Simulation summary

formula & theory & remark & result \\
\hline
Cl-transfer step from adsorbed SiHCl to the Mo(110) surface, SiHCl* → SiH* + Cl* & harmonic transition-state theory on optB88-vdW//rev-vdW-DF2 & the same calculation in rev-vdW-DF2 missed its lab check on barriers; the barrier may be far too high, as the path may not begin at the reactant's lowest pose & log10 of the forward rate constant in s⁻¹ at 200 °C 8.2; log10 of the forward rate constant in s⁻¹ at 300 °C 8.9; log10 of the forward rate constant in s⁻¹ at 400 °C 9.3; log10 of the reverse reaction rate per site in s⁻¹ at unit coverages and 300 °C 1.2 \\
reaction Ru(Cp)* + O* → Ru* + cyclo[CH(O)CHCHCHCH]* on Ru(10-15) & harmonic transition-state theory on r²SCAN+rVV10//rev-vdW-DF2 & the same calculation in rev-vdW-DF2 missed its lab check on barriers; the saddle is only one stage's, and another may be higher; the barrier may be far too high, as the path may not begin at the reactant's lowest pose; DFT didn't follow the whole path & common logarithm of the rate constant of the forward reaction in s⁻¹ per site, at 200 °C and unit coverages -14.0; common logarithm of the rate constant of the forward reaction in s⁻¹ per site, at 300 °C and unit coverages -9.3; common logarithm of the rate constant of the forward reaction in s⁻¹ per site, at 400 °C and unit coverages -6.0; log10 of the reverse reaction rate per site in s⁻¹ at unit coverages and 300 °C 8.0 \\